Simulation summary

At the HSE06 level, Ge incorporated on the Al sublattice in zinc-blende AlAs (lowest-energy configuration for each charge state) (remark: not checked against measurements) shows an elastic dipole P at charge +1, Fermi level at the valence band maximum, with P<sub>ij</sub> = P δ<sub>ij</sub> (positive for expansion of the host) of 0.0 eV.
According to LDA, tetragonal (P42/nmc) ZrO<sub>2</sub>:Ga with Ga at a cation-site fraction of 6.25% and compensating V_O at an O-site fraction of 1.56% (ε<sub>xx</sub> = ε<sub>yy</sub> = +3% referred to the polar phase's (111) plane, this phase's own lowest-energy orientation, one SQS realization, Zr<sub>30</sub>Ga<sub>2</sub>O<sub>63</sub>) (remark: the same calculation in r2SCAN+rVV10 missed its lab check; the tetragonal cell is distorted, and is tetragonal only on average) has a direction-averaged clamped-strain static permittivity of 38.3, a static ε^S<sub>33</sub> in the film frame, fourfold axis at ~55° to the film normal of 28.6, a smallest principal component of the clamped static dielectric tensor of 20.0, an intermediate principal static dielectric constant (strain-clamped) of 36.4 and a highest principal static k value at fixed strain of 58.5.